Simulation summary

Q: What does M08-SO give for the P_N defect in InBN2 (I-42d, no. 122) (1-in-16 replacement)?
A: The calculated widest gap near the Fermi level is 4.926 eV and the calculated gap between filled and empty levels is 4.926 eV.

Q: What does HSE06 give for the P_O defect (3-fold site) in monoclinic fergusonite LuNbO4 (1-in-16 replacement)?
A: The calculated widest gap near the Fermi level is 1.429 eV, the calculated gap between filled and empty levels is 1.429 eV, the net spin moment of the cell is 1 μB and the largest spin moment on one atom is 0.428 μB.

Q: What does r2SCAN give for Li6AsSb (P-6m2, no. 187)?
A: The formation energy is -0.79 eV/atom.

Q: What does r²SCAN+rVV10 give for HfNbNiGe2 (C2/m)?
A: The density of states within about 0.4 eV of the Fermi level is 0.472 states/eV per atom.

Q: What does PBEsol give for a (001)-oriented surface of Ni2GeSi (P21/m, no. 11) (film thickness 11.3 Å)?
A: The calculated band gap is 0.00 eV.

Task: estimate the HSE06 result for a (10-10)-oriented surface of ScRuSi (P-62m, no. 189) (film thickness 11.9 Å).
Answer: work function 4.02 eV

Q: What does r2SCAN give for the Au_Si defect (site 3 of 3) in HP2-SiS2 (1-in-12 replacement)?
A: The calculated widest gap near the Fermi level is 2.447 eV and the calculated gap between filled and empty levels is 0.196 eV.

Q: What does HSE06 give for the (010) surface of NbRh (P21/m) (11.4 Å film)?
A: The density of states within about 0.2 eV of the Fermi level is 0.740 states/eV per atom.

Q: What does TM give for a (110)-oriented surface of Ir3Ni (Pmmm, no. 47) (film thickness 8.7 Å)?
A: The work function is 5.44 eV.

Q: What does HISS+SOC give for a (11-20)-oriented surface of LiLa2TaO6 (R-3, no. 148) (film thickness 8.5 Å) (remark: doubtful: it includes the strain energy of another functional's geometry)?
A: The surface energy is 1.04 J/m2.

Q: What does r²SCAN+SOC give for the V_Au⁰ defect (site 4 of 4) in Au4CuInSn6 (R3, no. 146) (24-atom host supercell, chemical potentials taken from the elemental phases) (remark: doubtful: it includes the strain energy of another functional's geometry)?
A: The formation energy is 0.69 eV.

Task: estimate the PBEsol result for Ba4SbI5 (C2/m).
Answer: mean electron effective mass 0.44 m_e

Q: What does r2SCAN give for the (100) surface of Ag2GeS3 (Imm2) (7.6 Å film)?
A: The surface energy is 0.24 J/m2.

Q: What does HSE06 give for Ga2AlN2P (P63mc, no. 186)?
A: The density of states within about 0.4 eV of the Fermi level is 0.028 states/eV per atom.

Q: What does SevenNet-l3i5 (machine-learned potential) give for YNiAs (Cmcm, no. 63)?
A: The formation energy is -1.08 eV/atom.

Task: estimate the r2SCAN result for a (010)-oriented surface of Zr2Ta3Si4 (P21/c, no. 14) (film thickness 13.6 Å).
Answer: surface energy 2.64 J/m2